r²SCAN+rVV10 gives MnAs2S4 (space group C2/m, monoclinic) (calculated at 300 K) a lattice component of thermal conductivity (κ_l) of 2.1 W m-1 K-1, a κ_L (isotopically pure) of 2.1 W m-1 K-1, a polycrystalline lattice thermal conductivity (100 nm grain size) of 1.8 W m-1 K-1, a thermal diffusivity due to phonons of 1.2 mm²/s, an isochoric volumetric heat capacity of 1.80 MJ/(m³ K) and a heat-capacity-weighted mean anharmonic linewidth relative to frequency (%) of 5.0. r²SCAN+U predicts that norbergite-type Fe3BO6 (calculated at 300 K) has a κ_L along a of 6.1 W m-1 K-1, a b-axis lattice thermal conductivity of 7.4 W m-1 K-1 and a κ_ph ∥ c of 7.3 W m-1 K-1. r²SCAN+U predicts that LaUO2Cl2 (space group P4mm, tetragonal) (calculated at 600 K) has a κ_L along a of 2.3 W m-1 K-1, a b-axis lattice thermal conductivity of 2.3 W m-1 K-1 and a κ_ph ∥ c of 0.86 W m-1 K-1. r2SCAN meta-GGA gives half-Heusler ZrRuTe (calculated at 600 K) a lattice component of thermal conductivity (κ_l) of 9.0 W m-1 K-1, a κ_L (isotopically pure) of 9.4 W m-1 K-1, a polycrystalline lattice thermal conductivity (100 nm grain size) of 6.7 W m-1 K-1, a thermal diffusivity due to phonons of 4.6 mm²/s, an isochoric volumetric heat capacity of 1.97 MJ/(m³ K) and a heat-capacity-weighted mean anharmonic linewidth relative to frequency (%) of 0.76. r²SCAN+U predicts that gadolinium chromium borate (space group R32, rhombohedral) (calculated at 300 K) has a κ_L along a of 7.3 W m-1 K-1, a b-axis lattice thermal conductivity of 7.3 W m-1 K-1 and a κ_ph ∥ c of 8.7 W m-1 K-1. r2SCAN meta-GGA predicts that Sr2Cu3O4Br2 (space group I4/mmm, tetragonal) (calculated at 300 K) has a lattice component of thermal conductivity (κ_l) of 3.6 W m-1 K-1, a κ_L (isotopically pure) of 3.6 W m-1 K-1, a polycrystalline lattice thermal conductivity (100 nm grain size) of 2.9 W m-1 K-1, a thermal diffusivity due to phonons of 1.8 mm²/s, an isochoric volumetric heat capacity of 1.97 MJ/(m³ K) and a heat-capacity-weighted mean anharmonic linewidth relative to frequency (%) of 2.8. r2SCAN meta-GGA predicts that Tb3CuSiS7 (space group P6_3, hexagonal) (calculated at 600 K) has a lattice component of thermal conductivity (κ_l) of 1.2 W m-1 K-1, a κ_L (isotopically pure) of 1.2 W m-1 K-1, a polycrystalline lattice thermal conductivity (100 nm grain size) of 0.96 W m-1 K-1, a thermal diffusivity due to phonons of 0.59 mm²/s, an isochoric volumetric heat capacity of 1.99 MJ/(m³ K) and a heat-capacity-weighted mean anharmonic linewidth relative to frequency (%) of 3.7. r2SCAN meta-GGA gives In3GaO6 (space group R-3) (at 600 K) a lattice component of thermal conductivity (κ_l) of 5.6 W m-1 K-1, a κ_L (isotopically pure) of 5.6 W m-1 K-1, a polycrystalline lattice thermal conductivity (100 nm grain size) of 3.8 W m-1 K-1, a thermal diffusivity due to phonons of 1.8 mm²/s, an isochoric volumetric heat capacity of 3.18 MJ/(m³ K) and a heat-capacity-weighted mean anharmonic linewidth relative to frequency (%) of 4.5. r2SCAN meta-GGA predicts that m-Ni4B3 (calculated at 600 K) (remark: metallic, and in good metals electrons carry most of the heat; by PBEsol, their part is 22 W/(m K) at 300 K; the lattice part leaves out scattering by electrons, so may be too high) has a κ_L along a of 3.9 W m-1 K-1, a b-axis lattice thermal conductivity of 3.0 W m-1 K-1 and a κ_ph ∥ c of 2.7 W m-1 K-1. r²SCAN+rVV10 gives Pd(AsF6)2 (space group P-1, triclinic) (calculated at 300 K) a lattice component of thermal conductivity (κ_l) of 1.3 W m-1 K-1, a κ_L (isotopically pure) of 1.3 W m-1 K-1, a polycrystalline lattice thermal conductivity (100 nm grain size) of 1.1 W m-1 K-1, a thermal diffusivity due to phonons of 0.49 mm²/s, an isochoric volumetric heat capacity of 2.63 MJ/(m³ K) and a heat-capacity-weighted mean anharmonic linewidth relative to frequency (%) of 3.4. r2SCAN meta-GGA predicts that CaMgSnO4 (space group Imma, orthorhombic) (calculated at 600 K) has a κ_L along a of 3.3 W m-1 K-1, a b-axis lattice thermal conductivity of 5.3 W m-1 K-1 and a κ_ph ∥ c of 3.4 W m-1 K-1. r²SCAN+U gives Mg3VO4 (space group Cmmm, orthorhombic) (calculated at 600 K) a lattice component of thermal conductivity (κ_l) of 14 W m-1 K-1, a κ_L (isotopically pure) of 14 W m-1 K-1, a polycrystalline lattice thermal conductivity (100 nm grain size) of 9.7 W m-1 K-1, a thermal diffusivity due to phonons of 3.4 mm²/s, an isochoric volumetric heat capacity of 4.04 MJ/(m³ K) and a heat-capacity-weighted mean anharmonic linewidth relative to frequency (%) of 1.9. r2SCAN meta-GGA gives tetragonal diarsenic pentoxide (calculated at 300 K) a lattice component of thermal conductivity (κ_l) of 5.0 W m-1 K-1, a κ_L (isotopically pure) of 5.1 W m-1 K-1, a polycrystalline lattice thermal conductivity (100 nm grain size) of 3.9 W m-1 K-1, a thermal diffusivity due to phonons of 2.2 mm²/s, an isochoric volumetric heat capacity of 2.30 MJ/(m³ K) and a heat-capacity-weighted mean anharmonic linewidth relative to frequency (%) of 1.9. r²SCAN+rVV10 gives Ba4Sb2O (space group I4mm) (at 300 K) a lattice component of thermal conductivity (κ_l) of 1.3 W m-1 K-1, a κ_L (isotopically pure) of 1.3 W m-1 K-1, a polycrystalline lattice thermal conductivity (100 nm grain size) of 0.96 W m-1 K-1, a thermal diffusivity due to phonons of 1.2 mm²/s, an isochoric volumetric heat capacity of 1.12 MJ/(m³ K) and a heat-capacity-weighted mean anharmonic linewidth relative to frequency (%) of 3.6. r2SCAN meta-GGA predicts that marcasite-type osmium diphosphide (calculated at 300 K) has a κ_L along a of 39 W m-1 K-1, a b-axis lattice thermal conductivity of 40 W m-1 K-1 and a κ_ph ∥ c of 38 W m-1 K-1. r2SCAN meta-GGA gives NbO(AsO4) (space group P4/n, tetragonal) (calculated at 300 K) a lattice component of thermal conductivity (κ_l) of 9.1 W m-1 K-1, a κ_L (isotopically pure) of 9.2 W m-1 K-1, a polycrystalline lattice thermal conductivity (100 nm grain size) of 6.0 W m-1 K-1, a thermal diffusivity due to phonons of 3.9 mm²/s, an isochoric volumetric heat capacity of 2.36 MJ/(m³ K) and a heat-capacity-weighted mean anharmonic linewidth relative to frequency (%) of 1.3.